DFT results

- SbO2F (Cc, no. 9), antimony interstitial (Sb(i)): r2SCAN with HSE06 band edges (remark: further charges may be stable) unpaired-spin count for q = +5 0.00, unpaired-spin count for q = +4 1, unpaired-spin count for q = +3 0.00, unpaired-spin count for q = +1 0.00
- c-BN, substitutional carbon impurity at the boron site neighboring a boron vacancy (C(B)–V(B)): PBE0 complex binding energy for (C(B)–V(B))^{+1} from C(B)^{+1} + V(B)^{0} (isolated defects minus complex) 0.19 eV, complex binding energy for (C(B)–V(B))^{0} from C(B)^{+1} + V(B)^{-1} (isolated defects minus complex) 1.30 eV, complex binding energy for (C(B)–V(B))^{-1} from C(B)^{+1} + V(B)^{-2} (isolated defects minus complex) 1.87 eV
- BeSeO3·H2O (P212121, no. 19), oxygen interstitial (O(i)), in the growth that favours it most: r2SCAN with HSE06 band edges (remark: further charges may be stable) defect formation energy ΔH_D,q (q = 0, E_F = E_V) 1.52 eV, defect formation energy ΔH_D,q (q = -2, E_F = E_V) 9.58 eV
- P2N6H10S (P21/c), F on S's site, in equilibrium with the phases into which the crystal would decompose: r2SCAN+rVV10 with HSE06 band edges formation energy (E_F = E_g/2) 1.63 eV